LiAcPuO6 (P312)
functional: DFT (r2SCAN)
principal EFG component V_zz at the Li site: -0.028 ×10²¹ V/m²
asymmetry parameter η of the Li EFG tensor: 0.00
abs(C_Q) for Li: 0.027 MHz
position of the highest-frequency peak in the lithium NQR spectrum: 0.013 MHz
principal EFG component V_zz at the Ac site: -16.7 ×10²¹ V/m²
asymmetry parameter η of the Ac EFG tensor: 0.00

Ta2FeCo (Amm2)
functional: DFT (r2SCAN)
5d-projected electron count per Ta site in the occupied bands: 4.1
centre of gravity of the occupied Ta 5d states with respect to the Fermi energy: -2.64 eV
3d-projected electron count per Fe site in the occupied bands: 6.9
centre of gravity of the occupied Fe 3d states with respect to the Fermi energy: -1.78 eV
3d-projected electron count per Co site in the occupied bands: 7.8
centre of gravity of the occupied Co 3d states with respect to the Fermi energy: -2.16 eV

Ga5Al4 (I4/mmm)
functional: DFT (r2SCAN)
plasma energy: 10.89 eV
v_F,rms: 14.3 ×10⁵ m/s
electrical resistivity times electron MFP: 6.23 ×10⁻¹⁶ Ω m²
min. plasma freq.: 10.85 eV
maximum Drude plasma frequency: 10.91 eV
product of resistivity and electron mean free path along the most favourable axis: 6.16 ×10⁻¹⁶ Ω m²

Ta4MnFe3 (P4/mmm)
functional: DFT (r2SCAN)
real relative permittivity (n² − k²) at 633 nm: 11
imaginary dielectric function ε_2(633 nm): 28

Hg3TeCl4 (Pbca)
functional: r2SCAN+rVV10
principal EFG component V_zz at the Te site: -18.0 ×10²¹ V/m²
asymmetry parameter η of the Te EFG tensor: 0.53

YNi4Pt (Cmmm)
functional: DFT (r2SCAN)
plasma energy: 4.33 eV
v_F,rms: 3.81 ×10⁵ m/s
electrical resistivity times electron MFP: 11.4 ×10⁻¹⁶ Ω m²
min. plasma freq.: 4.16 eV
maximum Drude plasma frequency: 4.63 eV
product of resistivity and electron mean free path along the most favourable axis: 9.49 ×10⁻¹⁶ Ω m²

V6CN3 (R3)
functional: DFT (r2SCAN)
3d-projected electron count per V site in the occupied bands: 3.7
centre of gravity of the occupied V 3d states with respect to the Fermi energy: -2.79 eV
2p-projected electron count per C site in the occupied bands: 3.3
centre of gravity of the occupied C 2p states with respect to the Fermi energy: -4.75 eV
2p-projected electron count per N site in the occupied bands: 4.1
centre of gravity of the occupied N 2p states with respect to the Fermi energy: -6.33 eV

CuZnSn2As4 (I-4)
functional: r2SCAN+rVV10
average Bader volume of Cu: 15.7 Å^3
average Bader volume of Zn: 16.1 Å^3
average Bader volume of Sn: 24.7 Å^3
average Bader volume of As: 28.1 Å^3